According to DFT (r2SCAN), Zn2SnO4 (P4122), with 6.25% of Zn replaced by Hf (1.5 × 10^21 cm^-3) (periodic array of neutral dopants, site beside 6 O, at the undoped r2SCAN lattice, second-lowest competing form, moved to the site beside 4 O, site symmetry 2) (remark: not checked against measurements) has an energy relative to the preferred form with site symmetry 2 of 0.50 eV, a mean nearest-neighbor distance of Hf of 1.953 Å, a shortest nearest-neighbor distance of Hf of 1.942 Å, a longest nearest-neighbor distance of Hf of 1.964 Å and a displacement of Hf from the lattice site of 0.01 Å. According to DFT (r2SCAN), Zn2SnO4 (P4122), with 6.25% of Zn replaced by Zr (1.5 × 10^21 cm^-3) (periodic array of neutral dopants, site beside 6 O, at the undoped r2SCAN lattice, a competing form, moved to the site beside 4 O, site symmetry 2) (remark: not checked against measurements) has an energy relative to the preferred form with site symmetry 2 of 0.29 eV, a mean nearest-neighbor distance of Zr of 1.976 Å, a shortest nearest-neighbor distance of Zr of 1.962 Å, a longest nearest-neighbor distance of Zr of 1.989 Å and a displacement of Zr from the lattice site of 0.01 Å.